the study of a defect in DD-RSH-CAM (with r²SCAN+rVV10's lattice and size correction) predicts that the In_As defect in In3AsP2 (Cc) has a donor ionisation energy EC − ED calculated with DD-RSH-CAM of 0.59 eV, a DD-RSH-CAM acceptor ionisation energy of the defect, measured from the valence band edge of 1.00 eV and a deepest defect level from the nearest band edge (DD-RSH-CAM) of 0.53 eV. the study of a defect in DD-RSH-CAM (with r²SCAN's lattice and size correction) gives the Ag_Zn defect in BeZn3S4 (R3m) a donor ionisation energy EC − ED calculated with DD-RSH-CAM of 4.16 eV, a DD-RSH-CAM acceptor ionisation energy of the defect, measured from the valence band edge of 1.08 eV and a deepest defect level from the nearest band edge (DD-RSH-CAM) of 1.08 eV. a hydrogen-like model (on r²SCAN+rVV10's band mass) predicts that the Al_i defect in GaIn2BiS6 (P2_1/m) (remark: a hydrogen-like estimate) has a donor ionisation energy EC − ED calculated with DD-RSH-CAM of 0.02 eV. the study of a defect in DD-RSH-CAM (with r²SCAN's lattice and size correction) predicts that interstitial O in Hg2CdZnS4 (I-42m) has a donor ionisation energy EC − ED calculated with DD-RSH-CAM of 1.12 eV and a deepest defect level from the nearest band edge (DD-RSH-CAM) of 0.62 eV. the study of a defect in DD-RSH-CAM (with r²SCAN+rVV10's lattice and size correction) predicts that interstitial S in InGeSe3 (P-31m) has a donor ionisation energy EC − ED calculated with DD-RSH-CAM of 1.07 eV and a deepest defect level from the nearest band edge (DD-RSH-CAM) of 0.58 eV. the study of a defect in DD-RSH-CAM (with r²SCAN's lattice and size correction) predicts that interstitial Dy in Dy2O3 (P-3m1) (remark: 4f levels left out) has a donor ionisation energy EC − ED calculated with DD-RSH-CAM of 0.94 eV, a DD-RSH-CAM acceptor ionisation energy of the defect, measured from the valence band edge of 6.46 eV and a deepest defect level from the nearest band edge (DD-RSH-CAM) of 1.79 eV. a hydrogen-like model (on r²SCAN+rVV10's band mass) gives the Hg_i defect in ordered Mg0.25Hg0.75Te (P-43m) (remark: a hydrogen-like estimate) a donor ionisation energy EC − ED calculated with DD-RSH-CAM of 0.00 eV and a deepest defect level from the nearest band edge (DD-RSH-CAM) of 0.01 eV. the study of a defect in DD-RSH-CAM (with r²SCAN+rVV10's lattice and size correction) predicts that the Zn_Cd defect in CdHg2S3 (Cc) has a donor ionisation energy EC − ED calculated with DD-RSH-CAM of 1.07 eV and a deepest defect level from the nearest band edge (DD-RSH-CAM) of 0.12 eV. the study of a defect in DD-RSH-CAM (with r²SCAN+rVV10's lattice and size correction) predicts that the F_i defect in 2H-SnS2 has a donor ionisation energy EC − ED calculated with DD-RSH-CAM of 0.49 eV, a DD-RSH-CAM acceptor ionisation energy of the defect, measured from the valence band edge of 2.29 eV and a deepest defect level from the nearest band edge (DD-RSH-CAM) of 1.11 eV. the study of a defect in DD-RSH-CAM (with r²SCAN's lattice and size correction) predicts that the Mo_Ta defect in ordered LiTa0.5Nb0.5O3 (R3) has a donor ionisation energy EC − ED calculated with DD-RSH-CAM of 2.33 eV, a DD-RSH-CAM acceptor ionisation energy of the defect, measured from the valence band edge of 4.19 eV and a deepest defect level from the nearest band edge (DD-RSH-CAM) of 2.33 eV. a hydrogen-like model (on r²SCAN's band mass) gives the As_Sn defect in cassiterite (SnO2) (remark: a hydrogen-like estimate) a donor ionisation energy EC − ED calculated with DD-RSH-CAM of 0.03 eV and a deepest defect level from the nearest band edge (DD-RSH-CAM) of 0.03 eV. the study of a defect in DD-RSH-CAM (on r²SCAN's structures) predicts that the Cd_i defect in ordered Ba0.5Sr0.5O (R-3m) has a donor ionisation energy EC − ED calculated with DD-RSH-CAM of 0.53 eV and a deepest defect level from the nearest band edge (DD-RSH-CAM) of 0.53 eV. a hydrogen-like model (on r²SCAN's band mass) predicts that the H_i defect in c-Zr3N4 (remark: a hydrogen-like estimate) has a donor ionisation energy EC − ED calculated with DD-RSH-CAM of 0.00 eV and a deepest defect level from the nearest band edge (DD-RSH-CAM) of 0.00 eV. the study of a defect in DD-RSH-CAM (with r²SCAN+rVV10's lattice and size correction) predicts that the Cl_i defect in ZnAg2SiTe4 (I-4) has a donor ionisation energy EC − ED calculated with DD-RSH-CAM of 1.18 eV, a DD-RSH-CAM acceptor ionisation energy of the defect, measured from the valence band edge of 0.86 eV and a deepest defect level from the nearest band edge (DD-RSH-CAM) of 0.86 eV. the study of a defect in DD-RSH-CAM (on r²SCAN+rVV10's structures) predicts that the F_i defect in As16S17 (P1) has a donor ionisation energy EC − ED calculated with DD-RSH-CAM of 1.95 eV, a DD-RSH-CAM acceptor ionisation energy of the defect, measured from the valence band edge of 1.54 eV and a deepest defect level from the nearest band edge (DD-RSH-CAM) of 1.48 eV. the study of a defect in DD-RSH-CAM (with r²SCAN+rVV10's lattice and size correction) gives Se on Cd's site in Cd3ZnSe4 (P-43m) a donor ionisation energy EC − ED calculated with DD-RSH-CAM of 1.45 eV, a DD-RSH-CAM acceptor ionisation energy of the defect, measured from the valence band edge of 2.01 eV and a deepest defect level from the nearest band edge (DD-RSH-CAM) of 0.78 eV. a hydrogen-like model (on r²SCAN's band mass) gives the Ga_i defect in α-ZnP2 (remark: a hydrogen-like estimate) a donor ionisation energy EC − ED calculated with DD-RSH-CAM of 0.16 eV and a deepest defect level from the nearest band edge (DD-RSH-CAM) of 0.16 eV. a hydrogen-like model (on r²SCAN+rVV10's band mass) gives the As_i defect in SbAs3Se6 (P2_1/m) (remark: a hydrogen-like estimate) a donor ionisation energy EC − ED calculated with DD-RSH-CAM of 0.00 eV. the study of a defect in DD-RSH-CAM (with r²SCAN+rVV10's lattice and size correction) gives Se on Mg's site in MgAl2Se4 (R-3m) a donor ionisation energy EC − ED calculated with DD-RSH-CAM of 1.69 eV and a deepest defect level from the nearest band edge (DD-RSH-CAM) of 1.05 eV. the study of a defect in DD-RSH-CAM (with r²SCAN+rVV10's lattice and size correction) predicts that the In_Se defect in β-InSe has a donor ionisation energy EC − ED calculated with DD-RSH-CAM of 0.45 eV, a DD-RSH-CAM acceptor ionisation energy of the defect, measured from the valence band edge of 1.44 eV and a deepest defect level from the nearest band edge (DD-RSH-CAM) of 0.45 eV. the study of a defect in DD-RSH-CAM (with r²SCAN+rVV10's lattice and size correction) gives interstitial Fe in MgTe (F-43m) a donor ionisation energy EC − ED calculated with DD-RSH-CAM of 0.54 eV, a DD-RSH-CAM acceptor ionisation energy of the defect, measured from the valence band edge of 3.49 eV and a deepest defect level from the nearest band edge (DD-RSH-CAM) of 1.99 eV. the study of a defect in DD-RSH-CAM (with r²SCAN's lattice and size correction) predicts that the Se_i defect in CuAu-ordered GaAs0.5P0.5 (P-4m2) has a donor ionisation energy EC − ED calculated with DD-RSH-CAM of 1.75 eV and a deepest defect level from the nearest band edge (DD-RSH-CAM) of 0.17 eV. the study of a defect in DD-RSH-CAM (on r²SCAN+rVV10's structures) predicts that the Zn_Al defect in Al4ZnS7 (Pmn2_1) has a donor ionisation energy EC − ED calculated with DD-RSH-CAM of 4.67 eV, a DD-RSH-CAM acceptor ionisation energy of the defect, measured from the valence band edge of 1.52 eV and a deepest defect level from the nearest band edge (DD-RSH-CAM) of 1.52 eV. the study of a defect in DD-RSH-CAM (with r²SCAN's lattice and size correction) gives the N_O defect in orthorhombic BaSiO3 a donor ionisation energy EC − ED calculated with DD-RSH-CAM of 6.25 eV, a DD-RSH-CAM acceptor ionisation energy of the defect, measured from the valence band edge of 3.97 eV and a deepest defect level from the nearest band edge (DD-RSH-CAM) of 3.97 eV. the study of a defect in DD-RSH-CAM (with r²SCAN+rVV10's lattice and size correction) predicts that In on Mg's site in Mg2TeSe (R3m) has a donor ionisation energy EC − ED calculated with DD-RSH-CAM of 0.59 eV, a DD-RSH-CAM acceptor ionisation energy of the defect, measured from the valence band edge of 2.77 eV and a deepest defect level from the nearest band edge (DD-RSH-CAM) of 0.59 eV. the study of a defect in DD-RSH-CAM (with r²SCAN's lattice and size correction) predicts that the Zn_i defect in ordered Ge0.75Si0.25 (P-4m2) has a donor ionisation energy EC − ED calculated with DD-RSH-CAM of 0.41 eV and a deepest defect level from the nearest band edge (DD-RSH-CAM) of 0.41 eV. the study of a defect in DD-RSH-CAM (with r²SCAN's lattice and size correction) gives the Al_Ti defect in TiSiO4 (F-43m) a donor ionisation energy EC − ED calculated with DD-RSH-CAM of 7.17 eV, a DD-RSH-CAM acceptor ionisation energy of the defect, measured from the valence band edge of 3.55 eV and a deepest defect level from the nearest band edge (DD-RSH-CAM) of 3.55 eV. a hydrogen-like model (on r²SCAN+rVV10's band mass) gives the Cs_i defect in Dy5CsS8 (C2/m) (remark: a hydrogen-like estimate; 4f levels left out) a donor ionisation energy EC − ED calculated with DD-RSH-CAM of 0.04 eV and a deepest defect level from the nearest band edge (DD-RSH-CAM) of 0.04 eV. the study of a defect in DD-RSH-CAM (on r²SCAN+rVV10's structures) gives the Cl_i defect in ordered AlSb0.5As0.5 (P-4m2) a donor ionisation energy EC − ED calculated with DD-RSH-CAM of 0.70 eV, a DD-RSH-CAM acceptor ionisation energy of the defect, measured from the valence band edge of 0.72 eV and a deepest defect level from the nearest band edge (DD-RSH-CAM) of 0.70 eV. the study of a defect in DD-RSH-CAM (with r²SCAN's lattice and size correction) predicts that Pt on Si's site in 2H-SiC (P63mc) has a donor ionisation energy EC − ED calculated with DD-RSH-CAM of 2.27 eV, a DD-RSH-CAM acceptor ionisation energy of the defect, measured from the valence band edge of 1.86 eV and a deepest defect level from the nearest band edge (DD-RSH-CAM) of 1.58 eV. the study of a defect in DD-RSH-CAM (with r²SCAN+rVV10's lattice and size correction) predicts that the V_As defect in rhombohedral As2Te3 has a donor ionisation energy EC − ED calculated with DD-RSH-CAM of 0.30 eV, a DD-RSH-CAM acceptor ionisation energy of the defect, measured from the valence band edge of 0.07 eV and a deepest defect level from the nearest band edge (DD-RSH-CAM) of 0.07 eV. a hydrogen-like model (on r²SCAN+rVV10's band mass) predicts that the Zn_As defect in ordered Mg0.5Hg0.5SnAs2 (I-4) (remark: a hydrogen-like estimate) has a donor ionisation energy EC − ED calculated with DD-RSH-CAM of 0.00 eV and a deepest defect level from the nearest band edge (DD-RSH-CAM) of 0.00 eV.